Calculated properties

HSE06 ΔSCF on r2SCAN+rVV10 geometries gives a C atom (in C12H21O2Ti; bonded to 3 H and O; one of 2 alike) of the adsorbed product of the step O-H* + Ti(C5Me5)(OMe)3 → O-Ti(C5Me5)(OMe)2* + MeOH on OH-terminated anatase TiO2(001) (4.7 terminal OH nm⁻²) (coverage 0.78 per nm²) (remark: its lab check passed, but had no case like this; the real surface's full reconstruction is left out; the product may have lower forms) a core-level C 1s binding energy (from the vacuum level of the adsorbate-free surface, calibrated to one measured line) of 291.48 eV.